formula, space group, case, functional, remark, result
hydroxylated m-HfO₂(001) at a bridging OH coverage of 7.6 nm⁻², -, "surface O atom (bonded to 2 Hf; accepting an H bond from N; 0.8 Å below the adsorbate-free surface's top heavy atom) beside reacted Sn(NMe2)4 (turned into C8H25N4Sn (with H from the slab, on Hf and O)), coverage = 0.95/nm2", r²SCAN on r²SCAN+rVV10 geometries, other products may be lower, "Bader effective charge of oxygen in the ground state -1.28 e; Bader atomic charge q(O) in the core-hole final state, hole charge counted -0.77 e"
(0001)-oriented α-Al₂O₃ with its surface hydroxylated to 15.3 bridging OH per nm², -, "surface O atom (bonded to H and 2 Al, and to Hf of the adsorbate; donating 2 H bonds to O; level with the adsorbate-free surface's top heavy atom; one of 2 alike) beside the adsorbed product of the step O-H* + Hf(NEtMe)4 → O-Hf(NEtMe)3* + HNEtMe, coverage = 0.73/nm2", r²SCAN on r²SCAN+rVV10 geometries, the product may have lower forms, "Bader effective charge of oxygen in the ground state -1.50 e; Bader atomic charge q(O) in the core-hole final state, hole charge counted -1.10 e; max–min spread in initial-state O 1s chemical shifts among like atoms 0.25 eV"
monoclinic zirconium oxide, P2₁/c, "Ge–Mg defect pair (Ge_Zr–Mg_Zr), q = -2", r2SCAN meta-GGA, -, "Bader partial charge q on one oxygen atom lying 0.8 Å from the defect center -1.35 e; Bader partial charge q on one oxygen atom lying 2.2 Å from the defect center -1.30 e; net Bader charge of one oxygen atom located 2.4 Å from the center of the defect, for the lower-valued of 2 kinds of site there -1.39 e; O QTAIM charge (single atom, 2.4 Å from the defect centre, higher-valued of 2 site types there) -1.31 e; Bader partial charge q on one zirconium atom lying 2.8 Å from the defect center 2.66 e; mean Bader charge per atom for 4 O atoms lying 3.0 Å from the defect center -1.34 e"
ordered Hf₀.₅Zr₀.₅O₂, Pc, "Al–Ta defect pair (Al_Zr–Ta_Hf), polar orthorhombic phase, alternating Hf/Zr (001) layers, charge state -2", r2SCAN meta-GGA, -, "net Bader charge of one oxygen atom located 3.0 Å from the center of the defect, for the lower-valued of 2 kinds of site there -1.41 e; q_Bader(O) at 3.0 Å from the defect centre (mean of 2 atoms, higher-valued of 2 distinct sets there) -1.30 e; net Bader charge of one oxygen atom located 3.2 Å from the center of the defect, for the lower-valued of 2 kinds of site there -1.42 e; O QTAIM charge (single atom, 3.2 Å from the defect centre, higher-valued of 2 site types there) -1.33 e; Bader partial charge q on one oxygen atom lying 3.8 Å from the defect center -1.40 e; Bader partial charge q on one oxygen atom lying 3.9 Å from the defect center -1.36 e"
α-cristobalite SiO₂ (101) with silanol number α_OH = 4.9 nm⁻² (single silanols), -, "surface O atom (bonded to Si, and to Mn of the adsorbate; accepting an H bond from O; 0.4 Å below the adsorbate-free surface's top heavy atom) beside the adsorbed product of the step O-H* + Mn(EtCp)2 → O-Mn(EtCp)* + EtCpH, coverage = 0.61/nm2", r²SCAN on r²SCAN+rVV10 geometries, the product may have lower forms, "Bader effective charge of oxygen in the ground state -1.52 e; Bader atomic charge q(O) in the core-hole final state, hole charge counted -0.87 e"
wurtzite ZnO, P63mc, "Cu on Zn's site next to Ga on Zn's site, charge 0, atom: O with 1 Ga at 1.88 Å and 3 Zn at 2.01 to 2.03 Å, 1.9 Å from the defect", r2SCAN meta-GGA, -, ground-state partial charge on oxygen from Bader analysis -1.29 e; shift in the QTAIM atomic charge of O from its value in the defect-free crystal -0.02 e